additional vanadium atom in the amorphous Ti38B25N37 matrix, relaxed from the largest voids, mean over sites / r2SCAN (remark: a learned potential made the glass) / Bader partial charge of vanadium at rest, not at the saddle point 1.20 e / Bader atomic volume of V in the relaxed resting position 10.2 Å³ / magnetic moment of V at rest 1.00 Bohr magnetons / distance from V to its nearest neighbor at rest 2.02 Å